1. I atom transfer from adsorbed SiFI to the Si-terminated (112) surface of tetragonal MoSi2, leaving SiF*: rev-vdW-DF2 (remark: not checked against measurements; the surface itself rearranges) reaction energy (each species adsorbed separately) -0.23 eV
2. gas-phase reaction Nb(CH3O)5 → Nb(CH3O)4 + CH3O: a collision-limit estimate on ωB97M(2)//PBE0-D3(BJ) with Lindemann falloff (remark: not checked against measurements) log10 of an upper bound on the rate constant in s⁻¹ (300 °C, in 100 Pa of N2) -15.7
3. indium zinc oxide (amorphous, 1 In per 1 Zn), O atom (bonded to 1 In and 3 Zn; 3.58 Å from the defect) at an O vacancy (charge +2; the missing O was bonded to 2 In and 2 Zn; nearest metals Zn at 2.3 Å, In at 2.5 Å, In at 2.7 Å, Zn at 3.1 Å and Zn at 3.2 Å): DFT-r2SCAN (remark: not checked against measurements; a learned potential made the glass; without the cell's charged background, about 0.2 eV higher per unit of positive charge; with the core hole its sign may differ) initial-state O 1s binding-energy shift (relative to its element's mean in the defect-free film) 0.11 eV, initial-state O 1s binding-energy shift (relative to the same atom without the defect) 0.06 eV
4. Al2Ca3Si2 [Immm, no. 71], r2SCAN structure, axes a < b < c: LAK product ρλ of resistivity and mean free path (constant mean free path, along a) 23.1 ×10⁻¹⁶ Ω m², product ρλ of resistivity and mean free path (constant mean free path, along b) 30.4 ×10⁻¹⁶ Ω m², product ρλ of resistivity and mean free path (constant mean free path, along c) 309 ×10⁻¹⁶ Ω m², product ρλ of resistivity and mean free path (constant mean free path, from the conductivity's mean over directions) 37.8 ×10⁻¹⁶ Ω m²
5. the gas-phase dissociation MoSCl4 → MoSCl3 + Cl: B2GP-PLYP-D3(BJ)//ωB97X-D3(BJ) (remark: not checked against measurements) bond dissociation energy at 0 K 2.46 eV
6. solid Rh(C5Me5)(cod), molecular crystal, space group P21/c, 4 formula units per primitive cell, hypothetical packing copied from the Co analogue: rev-vdW-DF2 (remark: this method missed its lab check on differences between like compounds; melting and decomposition are ignored; this method overstates metal-organics' vapor pressures, on average over tenfold; a very soft mode may overstate the entropy and pressure; this functional's sublimation energies depend on the pseudopotentials) log10 of the vapor pressure in Pa (25 °C) -2.2, log10 of the vapor pressure in Pa (75 °C) 0.4, log10 of the vapor pressure in Pa (125 °C) 2.4, log10 of the vapor pressure in Pa (175 °C) 3.9, sublimation temperature at a vapor pressure of 1 Torr 390 K
7. an isolated pair of neutral B and I atoms, lowest electronic state found, relative to the separate atoms: scalar-relativistic MP2 (remark: not checked against measurements) interaction energy (0.2 Å apart) 5131.7 eV, interaction energy (0.25 Å apart) 3209.9 eV, interaction energy (0.3 Å apart) 2116.5 eV, interaction energy (0.35 Å apart) 1470.5 eV, interaction energy (0.4 Å apart) 1066.9 eV, interaction energy (0.45 Å apart) 795.7 eV
8. pseudomorphic Al0.25Ga0.75As on GaAs(001), mean line of the regular Ga atoms inside the GaAs in a stack: PBEsol ΔSCF on HSE06 geometries (remark: one small model of the interface; the alloy is an ordered stand-in) difference of the Ga 2p binding energy from that of gaseous GaCl3 (the solid's counted from the valence band maximum of GaAs, and the gas's from the vacuum level) -9.14 eV
9. reactant complex (RC) of the protolysis IrCl3(g) + CH3OH(g) → Ir(CH3O)Cl2(g) + HCl(g), triplet: ωB97M-V//ωB97X-D3(BJ) (remark: not checked against measurements; strong spin-orbit coupling is left out) enthalpy at 298 K relative to the separated reactants -132.1 kJ/mol
10. gas-phase dissociative electron attachment e⁻ + PH2(OtBu) → PH(OtBu) + H⁻: CCSD(T)//ωB97X-D3(BJ) (remark: not checked against measurements) thermochemical threshold energy at 0 K 2.51 eV
11. TiSi2 [Fddd], 0.2 at.% excess Si, with a the shortest axis and c the longest: RPBE + transition-state theory with r²SCAN vibrations (remark: the same calculation in r2SCAN missed its lab check on diffusion in compounds; leaves out a mechanism that could be faster; a lower path may exist) Arrhenius activation energy at 300 °C of the net-transport (not tracer) diffusivity of whole formula units (along a) 4.00 eV, log10 of the net-transport (not tracer) diffusivity of whole formula units in cm²/s at 100 °C (along a) -56.1, log10 of the net-transport (not tracer) diffusivity of whole formula units in cm²/s at 300 °C (along a) -37.2, log10 of the net-transport (not tracer) diffusivity of whole formula units in cm²/s at 400 °C (along a) -32.0
12. zinc-blende AlP [F-43m], Mg on Al's site: r²SCAN with HSE06 band edges (remark: a further charge may be stable; this method missed its lab check) highest stable charge 0.00 e, lowest stable charge -1 e